{"compound": "a-SiO2 with a surface OH coverage of 4.1 per nm²", "system": "reaction O-H* + HfCl4 → O-HfCl3* + HCl at a full inhibitor layer of 1,3-diisopropylimidazol-2-ylidene (bound by IiPr + H* → C9H17N2*; 0.7 per nm²), 1.45 nm² cell", "method": "r²SCAN+rVV10", "remark": "not checked against measurements; one patch of a glass that a learned potential made; the slab has a lower form", "apparent barrier (transition state vs. separated reactants) [eV]": -1.35, "E_a from the adsorbed state [eV]": 1.18, "transition-state destabilization by the inhibitor (positive if raised), inhibited minus uninhibited surface at their respective best sites [eV]": -0.62, "ΔE, separated reactants → adsorbed products [eV]": -2.20, "overall energy change of reaction from isolated reactants to isolated products [eV]": -1.82}